Calculated properties

Calculations on an N vacancy with added O near the interface of Si3N4 on the polar faces of GaN (1.2 Å into the amorphous Si3N4 from interface 1, the Ga face, (0001), of GaN against Si3N4) with HSE06 hybrid DFT (remark: one site in one model) yield a net spin moment, q = +1 of 0.00 μB, a minimum bond length at the O atom (O–Si bond), charge state +1 of 1.746 angstrom and an IAO partial charge on O (charge state +1) of -0.81 e.